DFT results

- GaAsO3 (P6322): r²SCAN+rVV10 bulk modulus 53 GPa